With PBEsol, we obtain for Sb on Al's site in zinc-blende AlAs (space group F-43m) (neutral) (remark: from a small supercell, whose images affect the defect strongly) an antimony–arsenic distance for the 4 closest arsenic neighbors of 2.74 angstrom and a spring constant along the Sb–As axis for each of the 4 nearest As atoms of 4.5 eV/Å².